First-principles data

HSE06 + spin-orbit coupling gives electrons in Cd1 Cu2 S2 Si1 Te2 [C2] a highest power factor over relaxation time (with a coefficient of at least 100 microvolt per K, 300 K) of 1.6 ×10¹⁰ W/(m K² s), a highest power factor over relaxation time (with a coefficient of at least 100 microvolt per K, 600 K) of 13 ×10¹⁰ W/(m K² s) and a highest power factor over relaxation time (with a coefficient of at least 100 microvolt per K, 900 K) of 30 ×10¹⁰ W/(m K² s).

HSE06 + spin-orbit coupling gives holes in As2 Ca1 Ga2 O7 [R32] a highest power factor over relaxation time (300 K) of 20 ×10¹⁰ W/(m K² s), a highest power factor over relaxation time (600 K) of 25 ×10¹⁰ W/(m K² s) and a highest power factor over relaxation time (900 K) of 26 ×10¹⁰ W/(m K² s).

r2SCAN + spin-orbit coupling gives electrons in P2 S6 Sn1 [R3] a highest power factor over relaxation time (300 K) of 14 ×10¹⁰ W/(m K² s), a highest power factor over relaxation time (600 K) of 24 ×10¹⁰ W/(m K² s) and a highest power factor over relaxation time (900 K) of 26 ×10¹⁰ W/(m K² s).

HSE06 + spin-orbit coupling gives holes in tetragonal As2O5 (remark: The holes are so heavy that they may hop rather than move in bands, which the calculation assumes) a highest power factor over relaxation time (300 K) of 6.4 ×10¹⁰ W/(m K² s), a highest power factor over relaxation time (600 K) of 12 ×10¹⁰ W/(m K² s) and a highest power factor over relaxation time (900 K) of 13 ×10¹⁰ W/(m K² s).

HSE06 + spin-orbit coupling gives holes in In2 S3 Se1 Zn1 [P1] a highest power factor over relaxation time (with a coefficient of at least 100 microvolt per K, 300 K) of 7.1 ×10¹⁰ W/(m K² s).

HSE06 + spin-orbit coupling gives electrons in orthorhombic antiperovskite Ba3GeO a highest power factor over relaxation time (with a coefficient of at least 100 microvolt per K, 300 K) of 2.8 ×10¹⁰ W/(m K² s) and a highest power factor over relaxation time (with a coefficient of at least 100 microvolt per K, 600 K) of 15 ×10¹⁰ W/(m K² s).

r2SCAN + spin-orbit coupling predicts that holes in cubic perovskite NdAlO3 has a highest power factor over relaxation time (300 K) of 16 ×10¹⁰ W/(m K² s), a highest power factor over relaxation time (600 K) of 48 ×10¹⁰ W/(m K² s) and a highest power factor over relaxation time (900 K) of 80 ×10¹⁰ W/(m K² s).

r2SCAN + spin-orbit coupling gives electrons in O3 Sn1 Zn1 [R-3c] a highest power factor over relaxation time (300 K) of 1.9 ×10¹⁰ W/(m K² s), a highest power factor over relaxation time (600 K) of 5.2 ×10¹⁰ W/(m K² s) and a highest power factor over relaxation time (900 K) of 9.4 ×10¹⁰ W/(m K² s).